DFT results

the first intermediate in the aqueous cleavage of the Ge-O bond of Ge(SiH3)3-OH (a cluster model of SiGe) by F⁻, 3 further explicit waters, etchant at 1 mol/L, associative path; at this point: adduct by ωB97M-V/SMD//B3LYP-D4 => WBI of the Ge–O bond to the leaving group 0.54, central Ge atomic charge (IAO) 0.33 e, IAO atomic charge on the departing O atom -0.84 e, Wiberg bond index (WBI) for the new Ge-F bond 0.18
α-cristobalite SiO2(101) with 4.9 single silanols per nm², reaction Y-O-H* + SiH3(NiPr2) → Y-O-SiH3* + HNiPr2 (next cycle's ligand exchange; following O-H* + YCp3 → O-Y(C5H5)2* + CpH and then O-Y(C5H5)2* + H2O → O-Y(C5H5)(OH)* + CpH and then O-Y(C5H5)(OH)* + H2O → O-Y(OH)2* + CpH; the grafted Y is bonded to three O and one OH of the surface), 1.63 nm² cell by r2SCAN+rVV10 (remark: not checked against measurements; a surface group had already gained or lost an atom, unlike in the equation; the reference surface relaxed to a lower form; the starting fragment isn't quite the equation's) => reactant E$_{ad}$ (negative for exothermic adsorption) -0.92 eV, net energy change from isolated reactants to isolated products -0.95 eV, pre-desorption reaction energy E$_{rxn}$ (vs. separated reactants) -1.43 eV, energy cost of releasing the product molecule from the surface into the gas phase 0.47 eV
α-gallium(III) nitride, V$_{\mathrm{Ga}}$-Mg$_{\mathrm{Ga}}$ pair, net spin moment: 3 μB for charge -1, 2 μB for charge -2 by DD-r2SCAN + one-dimensional multiphonon theory with HSE06 coupling (remark: the spin is unsure; the pair isn't bound at some charges; from an extrapolated curve; other routes probably dominate; such values missed their lab check badly, and real capture can be far faster) => direct multiphonon electron capture cross-section at 300 K, charge state -1 1.2e-23 cm²
gaseous Cu(C5H2F7N2)2 (C5H2F7N2 has SMILES N=C(C(F)=C([NH-])C(F)(F)F)C(F)(F)F), from the P42/n crystal, 4 f.u. per primitive cell by rev-vdW-DF2 => total dipole moment μ$_{tot}$ 0.01 D, harmonic frequency of the softest vibrational mode 15 cm⁻¹, ⟨Cu–N⟩ 1.942 Å